Simulation summary

crystal, case, functional, remark, result
AlN(0001) with 0.75 ML NH2 + 0.25 ML NH3 on the surface Al atoms, "reaction N-H* + MoO2(acac)2 → N-MoO2(acac)* + Hacac (MoO2(acac)2 = bis(acetylacetonato)dioxomolybdenum), surface cell area 1.00 nm², p = 10 Pa", transition-state theory on HSE06-D3(BJ)//r2SCAN+rVV10, "r2SCAN+rVV10 missed its lab check on sticking probabilities; a higher saddle may lie on the way; an unconfirmed saddle; an upper limit; crowded by its periodic images; from a constrained structure, not a true saddle; the polar slab has an unscreened field", "Arrhenius activation energy of the reaction from the adsorbed state at 250 °C 1.62 eV; log10 of the surface reaction rate constant relative to the adsorbed state, k in s⁻¹, T = 250 °C -3.9"
amorphous SiO2 surface with an OH density of 4.1 nm⁻², "reaction O-H* + HfCp2Cl2 → O-Hf(C5H5)2Cl* + HCl (HfCp2Cl2 = dichlorobis(cyclopentadienyl)hafnium) at a full inhibitor layer of acetic acid (bound by AcOH + OH* → C2H3O2* + H2O; 3.4 per nm²), less one molecule per cell,, surface cell area 1.45 nm², p = 10 Pa", transition-state theory on r2SCAN+rVV10, not checked against measurements; an unconfirmed saddle; one patch of a glass that a learned potential made; the slab has a lower form; with estimated vibrations, "Arrhenius activation energy of the reaction from the adsorbed state at 250 °C 0.91 eV; log10(A / s⁻¹) for the reaction from the adsorbed state at 250 °C 11.4; log10 of the surface reaction rate constant relative to the adsorbed state, k in s⁻¹, T = 250 °C 2.6; lg(k_rev/s⁻¹), T = 250 °C 12.5; log10 of the reaction probability at 250 °C -7.0"
β-Si3N4(0001) with 6.0 OH and 6.0 NH per nm², "reaction Ru(tmm)(CO)3 → Ru(tmm)(CO)2* + CO (Ru(tmm)(CO)3 = tricarbonyl(trimethylenemethane)ruthenium) at a full inhibitor layer of (dimethylamino)trimethylsilane (bound by SiMe3(NMe2) + H* → SiC3H9* + C2H7N; 2.0 per nm²), less one molecule per cell,, 1.50 nm² cell, gas at 10 Pa", transition-state theory on rev-vdW-DF2//r2SCAN+rVV10, not checked against measurements; an unconfirmed saddle; the slab has a lower form; with estimated vibrations, "Arrhenius activation energy of the reaction from the adsorbed state at 250 °C 1.63 eV; log10 of the surface reaction rate constant relative to the adsorbed state, k in s⁻¹, T = 250 °C -2.2; lg(k_rev/s⁻¹), T = 250 °C 9.4; log10 of the reaction probability at 250 °C -15.3"
"Cu (100), bare", "reaction Hf(NEtMe)4 → C12H31HfN4* + H* (by C-H scission; Hf(NEtMe)4 = tetrakis(ethylmethylamido)hafnium), surface cell area 1.01 nm², p = 10 Pa", transition-state theory on r2SCAN+rVV10, this method missed its lab check on sticking probabilities; crowded by its periodic images; with estimated vibrations, "Arrhenius activation energy of the reaction from the adsorbed state at 250 °C 0.93 eV; log10(A / s⁻¹) for the reaction from the adsorbed state at 250 °C 12.4; log10 of the surface reaction rate constant relative to the adsorbed state, k in s⁻¹, T = 250 °C 3.5; lg(k_rev/s⁻¹), T = 250 °C 4.1; log10 of the reaction probability at 250 °C 0.0"